{"formula": "Al substituting for W at the coincidence interface of tetragonal WSi₂(110) with Ti-terminated TiN(111)", "case": "one solute atom per 0.71 nm², matched at 4:9 surface cells, rotated by 0.2°, TiN strained by 1.2% and 0.4%", "xc": "DFT (r2SCAN)", "remark": "not checked against measurements; an idealized interface, with no sites tried inside the TiN; the conductor would break within itself first", "E_seg,FS (substitutional site in bulk WSi₂, solute on the WSi₂ fracture surface, negative if favourable) [eV]": -3.37}